Simulation summary

Crystal, Space group, Method, Volume per atom [A^3/atom]
TiCrN2, P4/mmm, DFT-PBEsol, 8.9